Within r2SCAN, a Ga atom (bonded to 4 O at 1.81 to 1.83 Å) in amorphous In-Ga-Zn oxide (In:Ga:Zn = 1:3:6) (defect-free, quenched sample 8) (remark: such values missed their lab check; a learned potential made the glass) is found to have a C_Q (e²qQ/h) of ⁷¹Ga of -5.0 MHz and an asymmetry η$_{Q}$ of the quadrupole coupling tensor of 0.53. An ordered monolayer of the phosphonic acid C12H27O3P (R-PO(OH)2 → RPO3H* + H*, R = dodecyl, H* on a surface anion) on clean GaN(10$\bar{1}$0) surface (2.43 molecules per square nanometre, with 2 in the computational cell) was studied in BEEF-vdW on rev-vdW-DF2 geometries (remark: not checked against measurements; protons moved, so the layer isn't quite the equation's product), where its ΔE$_{rxn}$ per molecule (vs uncoated surface + gas, negative if favourable) equals -5.46 eV.